DFT results

crystal & space group & system & functional & electron affinity [eV] & expt. \\
\hline
GeSnO4 & Cmmm & (010) surface, 6.6 Å film & HSE06@PBE & 6.19 & - \\
alpha-tin(II) oxide & P4/nmm, No. 129 & two-dimensional crystal, 3L & DFT (LDA) & 3.94 & SnO (P4/nmm): electron affinity = 3.8 eV (printed film about 4 nm thick, UPS) \\
InAlCO (11$\bar{2}$0) & P3m1, No. 156 & slab thickness = 8.7 Å & DFT-PBEsol & 4.71 & - \\
Si & Ia-3 & (001) surface, 13.3 Å film, hydrogen-capped & DFT-r2SCAN & 4.10 & - \\